Simulation summary

Ti8Si [#139]
functional: DFT-r2SCAN
cell volume per atom: 16.5 Å^3/atom

BaPdZrSe3 [#11]
functional: r2SCAN+rVV10
cell volume per atom: 24.4 Å^3/atom

NaInSn2Br8 [#10]
functional: r2SCAN+rVV10
cell volume per atom: 32.0 Å^3/atom

Rb3YNp2S6 [#12]
functional: r2SCAN+rVV10
cell volume per atom: 28.1 Å^3/atom

NaTlNpS3 [#11]
functional: r2SCAN+rVV10
cell volume per atom: 25.0 Å^3/atom

YWB3 [P21/m]
functional: DFT-r2SCAN
cell volume per atom: 11.5 Å^3/atom

K5SbO5 [#5]
functional: DFT-r2SCAN
cell volume per atom: 19.1 Å^3/atom

CdZnAsBr [#160]
functional: r2SCAN+rVV10
cell volume per atom: 27.0 Å^3/atom

Mg2Ni2In [#15]
functional: DFT-r2SCAN
cell volume per atom: 16.5 Å^3/atom

BiInNbO6 [#102]
functional: DFT-r2SCAN
cell volume per atom: 13.2 Å^3/atom

Ti4Nb2C3Sb3 [#15]
functional: DFT-r2SCAN
cell volume per atom: 15.3 Å^3/atom

Sc3Co2 [#164]
functional: DFT-r2SCAN
cell volume per atom: 17.9 Å^3/atom